When the reaction O-H* + AlMe3 → O-AlMe2* + CH4 (first ligand exchange) on hydroxylated hexagonal La2O3(0001) (10.0 OH nm⁻²) (1.20 nm² surface cell) is calculated with transition-state theory on ωB97M-V//r2SCAN+rVV10 (remark: r2SCAN+rVV10 missed its lab check on barriers), the log10 of the rate constant of crossing the barrier in s⁻¹ (from the adsorbed state, 100 °C) is 2.5, the log10 of the rate constant of crossing the barrier in s⁻¹ (from the adsorbed state, 200 °C) is 4.6, the log10 of the rate constant of crossing the barrier in s⁻¹ (from the adsorbed state, 300 °C) is 5.9 and the log10 of the rate constant of crossing the barrier in s⁻¹ (from the adsorbed state, 400 °C) is 6.9.
We ran r2SCAN on HSE06 geometries on a complex of Mg at a substitutional site and Be at a substitutional site in diamond (C) (charge 0, spin 1, about C3v symmetry, nucleus: C with 4 C at 1.53 to 1.54 Å, 2.39 Å from the atom with the most spin, mean of 6 alike) and found that its net spin on the atom (in its Voronoi cell) is 0.035 electrons.
We ran LDA on Ba-doped tetragonal (P42/nmc) Hf0.5Zr0.5O2 with Ba on 3.12% of cation sites and compensating vacancies on 1.56% of O sites (polar-phase (111) in-plane lattice, ε_∥ = +3%, this phase in its lowest-energy epitaxial orientation, single quasirandom Zr16Hf15BaO63 supercell) (remark: not checked against measurements; the tetragonal cell is distorted, and is tetragonal only on average) and found that its middle edge of the pseudocubic cell is 5.120 Å.
We ran HSE06 on an O vacancy near the SiO2/Si0.75Ge0.25(110) interface, Si0.75Ge0.25 coherently strained to Si (distance to interface 2 = 2.6 Å, in a-SiO2, Si coordination number 2) (remark: one site in one model; shallow levels aren't counted) and found that its stable charge across the gap of Si0.75Ge0.25 is 0.00 e.